Calculations on a pair made of a substitutional N impurity at the O site and a substitutional B impurity at the Mg site in B1 MgO (charge -2, atom: Mg with 5 O at 2.06 to 2.15 Å, 1 N at 2.17 Å and 1 B at 2.51 Å, 2.2 Å from the defect) with r2SCAN ΔSCF (remark: such values missed their lab check, which had only other elements; the frozen core may make Mg's shifts 10 to 20% too large) yield a Mg 2p binding energy shift with respect to the pristine bulk of -0.78 eV, an initial-state component of the magnesium 2p XPS chemical shift, referenced to the defect-free host of -0.69 eV and a final-state term of the Mg 2p CLS (referenced to the defect-free bulk) of -0.09 eV.